DFT results

| Compound | Case | Method | Remark | XPS chemical shift ΔEb of the In 3d level relative to its mean in the defect-free film [eV] |
|---|---|---|---|---|
| low-density amorphous InGaZnO4 (5.24 g/cm³) | In atom (neighbours O at 2.05, 2.05, 2.06, 2.21 and 2.30 Å; nearest metal Zn at 3.12 Å; 2.61 Å from the defect) at interstitial H (charge +1; as a hydroxyl; nearest metals In at 2.6 Å, In at 2.7 Å, In at 2.7 Å, Zn at 2.7 Å and Zn at 3.6 Å) | HSE06 ΔSCF on r2SCAN geometries | not checked against measurements; a learned potential made the glass; without the cell's charged background, about 0.2 eV higher per unit of positive charge | 0.12 |